CaAgSb (P21/m, no. 11) by r²SCAN+rVV10 => energy of formation -0.80 eV per atom
Rb2Co2PdS4 (C2/m, no. 12) by r2SCAN => electron mass (at 7° from the normal to the bc plane) 1.2 m_e, electron mass (along b) 2.7 m_e, electron mass (at 7° from c) 3.8 m_e
SrLaZn4 (Imm2, no. 44) by r2SCAN => mean Bader basin volume (Sr) 19.7 Å³, mean Bader basin volume (La) 24.9 Å³, mean Bader basin volume (Zn) 23.2 Å³
Mg2Ag6Al (P42/mnm, no. 136) by r2SCAN => mean Bader charge (Mg) 1.59 e, mean Bader charge (Ag) -0.70 e, mean Bader charge (Al) 1.02 e
Pb2(CO3)Br2 (P4/mbm, no. 127) by r2SCAN => gap slope with pressure 8.2 meV/GPa, calculated gap slope with log volume -0.35 eV, calculated least direct gap slope with log volume -0.35 eV, hydrostatic bulk modulus 43.0 GPa
Sc4Rh7Si6 (Im-3m, no. 229) by r2SCAN => mean Bader charge (Sc) 1.67 e, mean Bader charge (Rh) -1.04 e, mean Bader charge (Si) 0.10 e
Ba2In4GaSn3 (P-4m2, no. 115) by r2SCAN => unscreened plasma energy of free electrons 4.63 eV, least unscreened plasma energy over polarisations 1.22 eV, lowest plasmon 10.82 eV, sunlight absorbed by an opaque piece 38 %, daylight through a 10 nm film 17 %, width of hyperbolic range 0.26 eV
Ni4SbAs (Imma, no. 74) by r2SCAN => reflectance (450 nm) 47 %, reflectance (550 nm) 53 %, reflectance (633 nm) 58 %, reflectance (650 nm) 58 %
Rb2KInBr6 (P21/c, no. 14) by r²SCAN+rVV10 => mean Bader charge (Rb) 0.86 e, mean Bader charge (K) 0.83 e, mean Bader charge (In) 1.56 e, mean Bader charge (Br) -0.68 e
Rb3Y2NpSe6 (C2/m, no. 12) by r²SCAN+rVV10 => electrons per atom (filled shells, Se 4p) 4.9, band centre from the valence band top (filled shells, Se 4p) -2.59 eV
NiRh2O6 (P-31m, no. 162) by r2SCAN => mean spins with what they induce (Ni) 1.52 μB, mean spins with what they induce (Rh) 1.76 μB
LaPt3P (P4mm, no. 99) by r2SCAN => shear modulus 59.2 GPa, Young's modulus 159 GPa, Poisson ratio 0.34, density 13.7 g/cm³, hydrostatic bulk modulus 166 GPa, universal anisotropy index 0.11
VCoIrAl (F-43m, no. 216) by r²SCAN + spin-orbit coupling => spin magnetisation 0.45 T
CaAg3 (Pmmn) by r2SCAN => absorption of a small sphere in water (400 to 700 nm) 47 μm²/μm³, absorption of a small sphere in water (700 to 1350 nm) 2.3 μm²/μm³
CeNbO4Cl (C2/m) by r2SCAN => mean Bader charge (Ce) 2.45 e, mean Bader charge (Nb) 2.76 e, mean Bader charge (O) -1.14 e, mean Bader charge (Cl) -0.65 e
V4MoMn3 (P4/mmm, no. 123) by r2SCAN => largest spin moment within a sphere 2.76 μB
SrLaRh5As2 (P4/mmm, no. 123) by r2SCAN => interband ε2 (3 eV) 8.9, interband ε2 (5 eV) 6.8
HfCuGa (P63mc, no. 186) by r2SCAN => energy of formation -0.47 eV per atom
Pd14PtAl (Amm2, no. 38) by r2SCAN => net moment 0.26 μB per atom
NbPt4Be3 (P4/mmm, no. 123) by r2SCAN => absorption of a small sphere in water (400 to 700 nm) 14 μm²/μm³, absorption of a small sphere in water (700 to 1350 nm) 4.6 μm²/μm³
CaLa2YRu (P4/mmm, no. 123) by r2SCAN => colour CIELAB (L*) 76, colour CIELAB (a*) 2, colour CIELAB (b*) -1, colour CIELAB (C*) 2
BaPdPtSb2 (I4/mmm, no. 139) by r²SCAN+rVV10 => calculated band gap 0.00 eV
Ca2Ru3B5 (C2, no. 5) by r2SCAN => bulk modulus 149 GPa
CeTi4S8 (R-3m, no. 166) by HSE06 => calculated least direct gap 0.60 eV